DFT results

orthorhombic Li2Na2B2O5 (space group Cmcm), (1 0 0) slab, Li2Na2B2O5-terminated, with Li2Na2B2O5 beneath, from the bulk band edges
functional: hybrid DFT (HSE06)
EA: 0.43 eV

BiScO3 (space group C2/c), (20-1) surface, ending in half a plane of Sc over Bi
functional: DFT (r2SCAN)
E_CBM − ESS (lowest unoccupied surface state): 0.22 eV
isotropic surface stress f (tensile positive): 0.9 N/m

monoclinic C7H6N4Zn (space group C2/c)
functional: r²SCAN+rVV10
energy above hull (E_hull): 208 meV atom⁻¹
cohesive energy (E_coh): 4.94 eV atom⁻¹
volumetric mass density: 1.67 g/cm3

olivine Mg2GeO4, (1 0 0) slab, Mg-terminated, with 2 O beneath
functional: DFT (r2SCAN)
height of occupied surface states above the valence-band maximum (VBM): 0.10 eV
isotropic surface stress f (tensile positive): -1.9 N/m

tetragonal GaCo4Fe3 (space group P4/mmm), (1 0 1) slab, FeGa-terminated, with 2 Co beneath and, on the other side, terminated by 2 Co, with 2 Fe beneath
functional: DFT (r2SCAN)
average surface formation energy: 2.86 J/m²
mean direction-averaged surface stress (tensile positive): 2.1 N/m

Mg5CdO6 (space group C2/m), interstitial O
functional: r²SCAN with HSE06 band edges
remark: further charges may be stable
(0/-) thermodynamic transition level above the valence band edge: 3.37 eV
(0/-) thermodynamic transition level below the conduction band edge: 1.18 eV
(-/2-) thermodynamic transition level above the valence band edge: 3.83 eV
(-/2-) thermodynamic transition level below the conduction band edge: 0.73 eV

monoclinic V4MgO8 (space group C2), (0 0 1) slab, V2O2-terminated, with O beneath, from the bulk band edges
functional: hybrid DFT (HSE06)
valence band maximum below the vacuum level: 5.21 eV

hexagonal WSe2 (space group P6_3mc), (0001) slab, Se-terminated, with W, Se and Se beneath
functional: r²SCAN+rVV10
average surface formation energy: 0.19 J/m²
cleavage energy Ecl: 24.1 meV/Å²
mean direction-averaged surface stress (tensile positive): 0.1 N/m

HfZrO4 (space group Pc), La on Hf's site next to a vacancy of O, an ordered alloy
functional: hybrid DFT (HSE06)
association energy (positive if bound) for (La_Hf–V_O)•• from La_Hf× + V_O••: 0.90 eV
association energy (positive if bound) for (La_Hf–V_O)• from La_Hf′ + V_O••: 1.17 eV
association energy (positive if bound) for (La_Hf–V_O)× from La_Hf′ + V_O•: 1.00 eV
association energy (positive if bound) for (La_Hf–V_O)′ from La_Hf′ + V_O×: 0.33 eV
association energy (positive if bound) for (La_Hf–V_O)′′ from La_Hf′ + V_O′: 0.25 eV
association energy (positive if bound) for (La_Hf–V_O)′′′ from La_Hf′ + V_O′′: 0.33 eV

Cu2GaAlSe2S2 (space group C2), S vacancy, in the growth that favours it most
functional: r²SCAN with HSE06 band edges
formation energy at the VBM for charge state -4: 10.48 eV

LiH (space group Fm-3m), Ca on Li's site
functional: r²SCAN with HSE06 band edges
remark: further charges may be stable
(+/0) thermodynamic transition level above the valence band edge: 3.88 eV
(+/0) thermodynamic transition level below the conduction band edge: 0.09 eV

zincite (ZnO), N replacing O complexed with Si replacing Zn (NO–SiZn)
functional: PBE0
association energy (positive if bound) for (N_O–Si_Zn)• from N_O′ + Si_Zn••: 1.71 eV

hexagonal NiCaAs (space group P-6m2), (10-10) slab, Ni-terminated, with As beneath and, on the other side, Ca-terminated, with As beneath
functional: DFT (r2SCAN)
average surface formation energy: 1.23 J/m²
mean direction-averaged surface stress (tensile positive): 0.8 N/m

rock-salt MnSe, (1 0 0) slab, MnSe-terminated, with MnSe beneath
functional: DFT (r2SCAN)
isotropic surface stress f (tensile positive): 1.6 N/m

Er3CoSi3 (space group C2/m), (20-1) surface, ending in Er over Er2Si
functional: DFT (r2SCAN)
outward relaxation of surface Er atoms relative to the slab center: -0.17 Å

MgO (space group Fm-3m), B on Mg's site next to Ti on Mg's site
functional: DFT (r2SCAN)
remark: B_Mg–Ti_Mg(-2) has rearranged away from the named sites; the host may rearrange around B_Mg–Ti_Mg(-2); some electrons of B_Mg–Ti_Mg(-2) may be the host's own; B_Mg–Ti_Mg(-3) can rearrange into a lower defect; B_Mg–Ti_Mg(-3) has rearranged away from the named sites; the host may rearrange around B_Mg–Ti_Mg(-3); some electrons of B_Mg–Ti_Mg(-3) may be the host's own; B_Mg–Ti_Mg can rearrange into a lower defect
(2-/3-) thermodynamic transition level above the valence band edge: 5.35 eV